TiVO4 in No. 51, (100)-oriented surface, 3.8 Å film by HISS => total magnetic moment per atom 0.17 Bohr magnetons per atom
Ca2MnV2O8 in No. 12 by HSE06 => total magnetic moment per atom 0.38 Bohr magnetons per atom
Pt2Pd2Ni5 in No. 12, (100)-oriented surface, 10.4 Å film by LDA => total magnetic moment per atom 0.53 Bohr magnetons per atom
VTlF2 in R-3m, (11-20) surface, 9.8 Å film by HSEsol => total magnetic moment per atom 0.76 Bohr magnetons per atom
La2RuCo3 in No. 194, (10-10)-oriented surface, 8.9 Å film by PBEsol => total magnetic moment per atom 0.43 Bohr magnetons per atom
Cr2HfVN4 in No. 160, (11-20)-oriented surface, 4.5 Å film by PBEsol => total magnetic moment per atom 0.59 Bohr magnetons per atom
Np2Rh2In in P4/mbm by PBEsol => total magnetic moment per atom 1.34 Bohr magnetons per atom
Fe4Co6AlGa in No. 12 by r²SCAN => total magnetic moment per atom 1.67 Bohr magnetons per atom